Simulation summary

Task: estimate the DFT (LDA) result for monoclinic SnCO₂Cl (C2/m, monoclinic).
Answer: hole mass (harmonic mean over directions) 1.122 m_e

Q: What does optB88-vdW give for trigonal ZrSi₄C₅ (P3m1, trigonal)?
A: The hole mass (harmonic mean over directions) is 0.539 m_e.

Q: What does BLYP give for orthorhombic ScGeNO₂ (Imma, orthorhombic)?
A: The hole mass (harmonic mean over directions) is 0.696 m_e.

Q: What does r²SCAN+rVV10 give for MgWO4 (C2/c) (remark: doubtful)?
A: The hole mass (harmonic mean over directions) is 1.498 m_e.

Task: estimate the DFT-PBEsol result for monoclinic BaPbHgO₂Br₂ (Cm, monoclinic) (remark: doubtful).
Answer: hole mass (harmonic mean over directions) 2.920 m_e

Task: estimate the r²SCAN+D3(BJ) result for monoclinic Hf₂Sn₂Se₅S₃ (Cm, monoclinic).
Answer: hole mass (harmonic mean over directions) 0.366 m_e, highest zone-centre vibration of the computed cell 314.3 cm⁻¹ and energy of mixing from HfSnS4 and HfSnSe4 in the P3m1 structure -3.950 meV/atom

Q: What does DFT (LDA) give for cubic ordered Mg₀.₂₅Zn₀.₇₅Se (P-43m, cubic)?
A: The hole mass (harmonic mean over directions) is 0.276 m_e, the shear modulus (Hill average) is 22.68 GPa, the Young's modulus (Hill average) is 60.90 GPa, the elastic constant C11 is 83.34 GPa and the elastic constant C12 is 54.98 GPa.

Q: What does DFT-r2SCAN give for monoclinic CdZn₅STe₃Se₂ (Cm, monoclinic)?
A: The hole mass (harmonic mean over directions) is 0.324 m_e, the highest zone-centre vibration of the computed cell is 298.8 cm⁻¹ and the energy of mixing from CdZn5SSe5 and CdZn5STe5 in the Cm structure is 15.47 meV/atom.

Task: estimate the PBEsol+D3(BJ) result for orthorhombic CsRb₂MgBr₅ (Immm, orthorhombic) (remark: doubtful).
Answer: hole mass (harmonic mean over directions) 2.169 m_e

Q: What does DFT-HSE06 give for monoclinic K₂NaN₉ (C2/m, monoclinic)?
A: The hole mass (harmonic mean over directions) is 2.279 m_e.

Task: estimate the DFT-r2SCAN result for monoclinic InGa₂PAs₂ (Cm, monoclinic).
Answer: hole mass (harmonic mean over directions) 0.134 m_e

Q: What does DFT-PBEsol give for KTaSe2 (P-6m2)?
A: The hole mass (harmonic mean over directions) is 0.649 m_e, the shear modulus (Hill average) is 39.10 GPa, the Young's modulus (Hill average) is 98.03 GPa, the elastic constant C11 is 124.7 GPa and the elastic constant C12 is 43.45 GPa.